CrTiCAs in R3m | SevenNet-l3i5 (machine-learned potential) | K0: 175 GPa